dication [Pd(NH₃)₄]²⁺ in water, four-coordinate square planar, total spin 0 by ωB97M-V/SMD//B3LYP-D4 with no outer waters => Wiberg index of the palladium–ammine bond 0.38